Calculations on hexagonal Cr1 Ir6 Ti1 (space group P-6m2, no. 187) with SevenNet-0 (machine-learned potential) yield a formation enthalpy of -0.48 eV/atom.
With SevenNet-0 (machine-learned potential), we obtain for rhombohedral C1 O1 Zr3 (space group R-3, no. 148) a formation enthalpy of -1.39 eV/atom.
Calculations on monoclinic F8 Sn1 Sr2 (space group C2/m, no. 12) with revTPSS yield a formation enthalpy of -3.28 eV/atom.
With vdW-DF-cx, we obtain for Ba2MgB2O6 (space group R-3m) a formation enthalpy of -3.04 eV/atom.
With BEEF-vdW, we obtain for monoclinic Fe3 Pd1 (space group P2/m, no. 10) a formation enthalpy of 0.04 eV/atom.
With DFT (r2SCAN), we obtain for Mg3La3Pt2Li (space group P-62m) a formation enthalpy of -0.67 eV/atom.
With PET-OMAD-S (machine-learned potential), we obtain for trigonal Au4 Ga3 P3 (space group P3m1, no. 156) a formation enthalpy of 0.05 eV/atom.
With hybrid DFT (HSE06), we obtain for YCo2NiGa4 (space group R-3m) a formation enthalpy of -0.27 eV/atom.
Calculations on Cd7S3Te4 (space group R3m) with mBEEF (remark: doubtful: it includes the strain energy of another functional's geometry) yield a formation enthalpy of -0.59 eV/atom.
Calculations on orthorhombic Al1 As2 Ga4 Sb3 (space group Imm2, no. 44) with DFT (r2SCAN) yield a formation enthalpy of -0.31 eV/atom.
Calculations on orthorhombic Al6 Rh5 Ru1 (space group Cmmm, no. 65) with optB86b-vdW (remark: doubtful: it includes the strain energy of another functional's geometry) yield a formation enthalpy of -1.03 eV/atom.
Calculations on tetragonal Ag4 Pt5 (space group I4/m, no. 87) with DFT (PBEsol) yield a formation enthalpy of 0.02 eV/atom.
With hybrid DFT (HSE06), we obtain for trigonal Co2 Cu7 (space group P-31m, no. 162) a formation enthalpy of 0.02 eV/atom.
Calculations on tetragonal Au5 Pd4 (space group I4/mmm, no. 139) with DFT (PBEsol) yield a formation enthalpy of -0.08 eV/atom.
With DFT (PBEsol), we obtain for rhombohedral La1 O6 Sn2 Ta1 (space group R-3, no. 148) a formation enthalpy of -2.38 eV/atom.
With MACE-MPA-0 (machine-learned potential), we obtain for hexagonal Au2 Mo1 (space group P6/mmm, no. 191) a formation enthalpy of 0.33 eV/atom.
With hybrid DFT (HSE06), we obtain for tetragonal F1 O4 Rb3 Se1 (space group I4/mcm, no. 140) a formation enthalpy of -1.75 eV/atom.
With DFT (r2SCAN), we obtain for hexagonal Al1 Au1 C2 V4 (space group P-6m2, no. 187) a formation enthalpy of -0.55 eV/atom.
Calculations on half-Heusler MnPtSn (space group F-43m) with MACE-MPA-0 (machine-learned potential) yield a formation enthalpy of -0.38 eV/atom.
With AM05, we obtain for tetragonal Mn1 Os4 V5 (space group P4/mmm, no. 123) (remark: doubtful: it includes the strain energy of another functional's geometry) a formation enthalpy of -0.25 eV/atom.
Calculations on orthorhombic Ba1 Bi2 Pb1 (space group Cmcm, no. 63) with PET-MAD-S 1.6 (machine-learned potential) yield a formation enthalpy of -0.52 eV/atom.
With optB88-vdW, we obtain for tetragonal Ge2 Ta2 W1 (space group P4/mbm, no. 127) a formation enthalpy of -0.01 eV/atom.
With hybrid DFT (HSE06), we obtain for cubic Cl6 Cs1 V1 (space group F-43m, no. 216) a formation enthalpy of -1.36 eV/atom.
With AM05, we obtain for Sr2LuInTe4 (space group Imma) (C2/m order with 62% unlike pairs) (remark: doubtful: it includes the strain energy of another functional's geometry) a formation enthalpy of -1.21 eV/atom.
With PET-OMat-S (machine-learned potential), we obtain for orthorhombic Co5 Ga6 Os1 (space group Immm, no. 71) a formation enthalpy of -0.21 eV/atom.
Calculations on monoclinic Br6 Cs2 Nb1 (space group C2/m, no. 12) with MS-B86bl (remark: doubtful: it includes the strain energy of another functional's geometry) yield a formation enthalpy of -1.32 eV/atom.
With DFT (PBEsol), we obtain for rhombohedral mercuric sulfide (HgS) (space group R3m, no. 160) a formation enthalpy of -0.17 eV/atom. When HgS (cinnabar, P3121) is measured, the formation enthalpy is -13.9 kcal/mol, or -0.301 eV/atom (298 K).
With revTPSS, we obtain for Fe2Sn (space group P-3m1) (remark: doubtful: it includes the strain energy of another functional's geometry) a formation enthalpy of 0.12 eV/atom.
Calculations on rhombohedral ordered In0.8Ga0.2Sb (space group R-3m, no. 166) with hybrid DFT (HSE06) yield a formation enthalpy of 0.01 eV/atom.
With DFT (PBEsol), we obtain for hexagonal Co5 Ta1 (space group P-62m, no. 189) a formation enthalpy of -0.09 eV/atom.
With DFT (r2SCAN), we obtain for rhombohedral Ce1 Rb1 Te2 (space group R-3m, no. 166) a formation enthalpy of -1.63 eV/atom.
Calculations on UNiSn5 (space group P4/mmm) with DFT (PBEsol) yield a formation enthalpy of -0.08 eV/atom.